formula & symmetry & system & method & average In 3d5/2 binding energy in the initial-state approximation [eV] & largest initial-state In 3d5/2 core-level shift between any two sites [eV] \\
\hline
BiInSe & R-3m & element: In & r2SCAN, initial state alone & 444.96 & 0.00 \\